First-principles data

Crystal & Symmetry & Case & Method & Remark & Calculated E$_{g}$ [eV] & expt. \\
\hline
ordered Rb$_{4}$Si$_{0.5}$Ge$_{0.5}$O$_{4}$ & P1 & - & LDA & - & 2.27 & - \\
NbRhAl2 & - & (110) film, about 8 Å thick (on the ordered crystal's own axes), with Ru for the outermost Al & HSE06 & - & 0.00 & - \\
AlGaO$_{5}$Si & Cmc2$_{1}$ & - & r²SCAN & - & 4.93 & - \\
GST124 & R3m & two-dimensional (2D) nanosheet, 1-layer & LDA & - & 0.36 & - \\
ordered BaS$_{0.8}$Te$_{0.2}$ & Immm & - & B1WC & - & 2.61 & - \\
Sc3Rh2In3 & P-62m & (10-10) surface, 6.4 Å film & HISS & - & 0.00 & - \\
monoclinic aluminium niobate & C2/m & - & HSE06 & - & 5.23 & - \\
TiMn2Ga3 & Cmmm & (100) surface, 3.8 Å film & r²SCAN & doubtful & 0.00 & - \\
Ge$_{2}$Ir$_{2}$Nd & P4/nmm & - & HISS & - & 0.00 & - \\
Ag$_{4}$CuIn(110) slab & P4/mmm & film thickness 8.4 Å & LDA & - & 0.00 & - \\
ClSbTe & P3m1 & two-dimensional (2D) nanosheet, 2 layers thick & rVV10 & - & 0.53 & - \\
titanium mononitride & P$\bar{6}$2m & - & MS0 & - & 0.00 & TiN (rock-salt (B1), Fm-3m): band gap = 0 eV (a metal, no gap) \\
AlAs$_{2}$BaO$_{8}$ & P$\bar{3}$m1 & - & HISS+SOC & - & 0.00 & - \\
dihafnium selenide(10$\bar{1}$0) slab & P6$_{3}$/mmc & film thickness 11.8 Å & MGGAC & - & 0.00 & - \\
RuNi6Zn & P4/mmm & - & PBEsol & - & 0.00 & - \\
TiAlBrCl5 & P1 & - & HSE06 & - & 2.31 & - \\
PtSe$_{6}$SnTi & P312 & - & SCAN & - & 0.32 & - \\
Ag$_{3}$As$_{2}$Cs$_{3}$ & R$\bar{3}$m & - & WC & - & 1.34 & - \\
strontium zinc tungstate & I4/m & - & LDA & - & 3.15 & - \\
ordered AlP$_{0.5}$As$_{0.5}$ & Pca2$_{1}$ & - & sX-LDA & - & 1.00 & - \\
Co$_{4}$Ir$_{5}$ & I4/mmm & - & HSE06 & not the ground state & 0.00 & - \\
ordered In$_{0.6}$Al$_{0.4}$Sb(100) slab & I$\bar{4}$m2 & film thickness 6.8 Å & HSE06 & - & 0.53 & - \\
Ga$_{2}$Mn$_{2}$Si(0001) slab & P$\bar{3}$m1 & film thickness 14.9 Å & HSE06 & - & 0.00 & - \\
Co4Ni & Immm & (010) surface, 7.0 Å film & HSE12s & - & 0.00 & - \\